Calculated properties

## two-atom system of uncharged H and Ba in free space, lowest-energy state found, separate α and β spatial orbitals
scalar-relativistic MP2 results
remark: unlike r2SCAN's
N↑ − N↓ at 0.05 Å separation: 1
N↑ − N↓ at 0.07 Å separation: 1

## two-atom system of uncharged Sn and Sb in free space, lowest-energy state found, separate α and β spatial orbitals
scalar-relativistic r2SCAN results
N↑ − N↓ at 1.4 Å separation: 1
N↑ − N↓ at 1.5 Å separation: 1
N↑ − N↓ at 1.6 Å separation: 1
N↑ − N↓ at 1.8 Å separation: 1
N↑ − N↓ at 2 Å separation: 1
N↑ − N↓ at 2.2 Å separation: 1

## two-atom system of uncharged He and Ar in free space, lowest-energy state found, separate α and β spatial orbitals
scalar-relativistic r2SCAN results
N↑ − N↓ at 1.6 Å separation: 0.00
N↑ − N↓ at 1.8 Å separation: 0.00
N↑ − N↓ at 2 Å separation: 0.00
N↑ − N↓ at 2.2 Å separation: 0.00
N↑ − N↓ at 2.4 Å separation: 0.00
N↑ − N↓ at 2.6 Å separation: 0.00

## an isolated pair of neutral V and Rh atoms, lowest electronic state found, spin-unrestricted
scalar-relativistic r2SCAN results
remark: spin-contaminated, so the true ground state's may differ
N↑ − N↓ at 1.8 Å separation: 2

## an isolated pair of neutral W and Pb atoms, lowest electronic state found, spin-unrestricted
scalar-relativistic LDA results
remark: unlike r2SCAN's
N↑ − N↓ at 1.2 Å separation: 0.00
N↑ − N↓ at 2.2 Å separation: 2

## two-atom system of uncharged Cu and Zr in free space, lowest-energy state found, separate α and β spatial orbitals
scalar-relativistic MP2 results
remark: unlike r2SCAN's
N↑ − N↓ at 0.6 Å separation: 3

## two-atom system of uncharged Sb and W in free space, lowest-energy state found, separate α and β spatial orbitals
scalar-relativistic ωB97M-V results
remark: unlike r2SCAN's
N↑ − N↓ at 0.4 Å separation: 3

## two-atom system of uncharged In and Os in free space, lowest-energy state found, separate α and β spatial orbitals
scalar-relativistic r2SCAN results
N↑ − N↓ at 1.8 Å separation: 3
N↑ − N↓ at 2 Å separation: 3
N↑ − N↓ at 2.2 Å separation: 3
N↑ − N↓ at 2.4 Å separation: 3